formula; case; method; remark; shortest bond from adsorbate F to surface Ta [Å]
HF adsorbed on bare θ-TaN(0001), ending in Ta; coverage 1.12 per nm², reacted: split into F (on Ta) and H (on Ta), 1 F-H bond opened; RPBE; the surface is metastable, as it has a lower form; 2.23